Calculated properties

| Crystal | Symmetry | Functional | Energy of mixing ΔE_mix (reference states: Sr6PbSnO2 and Ba6PbSnO2, both in space group P4/mmm) [meV per atom] |
|---|---|---|---|
| Ba5SrPbSnO2 | #123 | LDA | 5.976 |